Calculated properties

DFT (PBEsol) run on YNi4ZnSn2 in R-3m, no. 166, (11-20) facet, 4.2 Å thick film finished: density of states within about 0.2 eV of the Fermi level = 0.893 states/eV per atom
BEEF-vdW run on Tb2BiO2 in I4/mmm, no. 139 finished: density of states within about 0.2 eV of the Fermi level = 1.382 states/eV per atom, spin polarisation near the Fermi level = -91.18 %, largest spin moment on one atom = 5.730 μB
rev-vdW-DF2 run on PdAuIn in R-3m, no. 166 finished: density of states within about 0.2 eV of the Fermi level = 0.424 states/eV per atom
DFT (PBEsol) run on Zr2NiAsP in P63/mmc, (11-20) surface, 3.8 Å film finished: density of states within about 0.2 eV of the Fermi level = 0.923 states/eV per atom
r2SCAN+D3(BJ) run on BaIrAs2 in Cmcm, (001) surface, 9.0 Å film finished: density of states within about 0.2 eV of the Fermi level = 0.540 states/eV per atom
r2SCAN+rVV10 run on NbS2 in P-6m2, no. 187, free-standing 2D crystal, 3-layer finished: density of states within about 0.2 eV of the Fermi level = 0.895 states/eV per atom
vdW-DF-cx run on NbCu2, (110)-cut slab, ~10 Å thick ({100} of the parent cubic lattice), outermost Cu replaced by Ag finished: density of states within about 0.2 eV of the Fermi level = 0.733 states/eV per atom
vdW-DF-cx run on AgCu6 in Immm, no. 71, (010) facet, 8.7 Å thick film finished: density of states within about 0.2 eV of the Fermi level = 0.279 states/eV per atom